Ta2Al4C5 (R-3m) was studied in DFT (r2SCAN), where its elastic modulus c11 equals 448 GPa, its elastic modulus c12 equals 149 GPa, its elastic modulus c13 equals 97.1 GPa, its elastic modulus c33 equals 426 GPa, its elastic modulus c44 equals 146 GPa and its elastic modulus c14 equals 0.2 GPa.